Simulation summary

compound  space group  system  method  result
Ti7Ir  Fm-3m  -  DFT-PBEsol  electronic DOS in a window of about ±0.2 eV centered on the Fermi energy 1.758 states/eV per atom
ZrPb2O2Se2  I4/mmm  -  SOGGA  conduction-band effective mass 0.25 m₀
Ni2Rh5  I4/mmm  -  v2-sregTM  electronic DOS in a window of about ±0.2 eV centered on the Fermi energy 1.455 states/eV per atom; DOS spin polarization near EF -14.24 %; maximum local spin moment 0.568 μ_B
SnRb2H5F  I4mm  +2.25% uniaxial strain parallel to [100]  PET-OMat-S (machine-learned potential)  atomic volume 18.7 Å³/atom